When Co3Ga2Sn (P-6m2) is calculated with r²SCAN, the net magnetic moment is 0.00 μB/atom.

We ran r2SCAN+U on Ra2NiRhO6 (Fm-3m) and found that its volume is 13.5 Å³/atom.

When Mg3AlN3 (R3m) is calculated with r2SCANh, the net magnetic moment is 0.00 μB/atom.

We ran GGA-PBE on Cr2RuO6 (Cmmm) and found that its shear modulus is 110 GPa and its Young's modulus is 284 GPa.

When K2Zr2S5 (Pmm2) is calculated with the learned potential PET-MAD, at its own relaxed structure and not DFT's, the volume in a learned potential, at its own relaxed structure is 27.31 Å³ per atom, the formation energy in a learned potential, at its own relaxed structures is -1.705 eV per atom and the energy above rivals in a learned potential, at its own relaxed structures is 65 meV per atom.

We ran r²SCAN on V2O2(OH)3 (Cm) and found that its formation energy is -1.94 eV/atom.

We ran GGA-PBE on LaRe4B4 (P42/n) and found that its formation energy is -0.32 eV/atom.

When Ti3Tc3Ge2Si (P-62m) is calculated with r²SCAN, the bulk modulus is 209 GPa.

We ran r2SCANh on Mg2SnP2Te (P3) and found that its net magnetic moment is 0.00 μB/atom.

We ran r2SCAN+rVV10 on LiUI6 (C2) and found that its theoretical least direct gap is 1.06 eV.

When EuCdSbH (P4/nmm) (U: 5, valence: 2) is calculated with r2SCAN+U, with Eu²⁺ and U = 5 eV, the band gap with the 4f electrons by r2SCAN+U is 0.35 eV.

When Y2Mn2O7 (Fd-3m) is calculated with r2SCAN+U, the theoretical band gap is 1.69 eV.